{"formula": "rhombohedral potassium hexafluorophosphate (112̄0)", "sg": "R3̄", "case": "3.7 Å thick film", "xc": "DFT (PBEsol)", "γ_surf [J/m2]": 0.08}
{"formula": "Rh2PdSi2", "sg": "P4/mbm", "case": "(100) surface, 13.8 Å film", "xc": "SevenNet-0 (machine-learned potential)", "γ_surf [J/m2]": 1.30}